Calculated properties

surface reaction Rh(cyclo[CCHCHCHCH])(CO)2_ads → Rh(CO)2_ads + cyclo[CCHCHCHCH]_ads on Rh(100) / r²SCAN+rVV10//rev-vdW-DF2 (remark: the same calculation in rev-vdW-DF2 missed its lab check; an adsorbate's ring lies on the surface, and has nearly left its metal) / transition-state energy relative to the adsorbed reactant: 0.70 eV
reaction Cu(P(CH3)3)* → Cu* + P(CH3)3* on Al/Cu-terminated η2-CuAl(001) (axes b < c < a) / rev-vdW-DF2 (remark: this method missed its lab check) / transition-state energy relative to the adsorbed reactant: 0.83 eV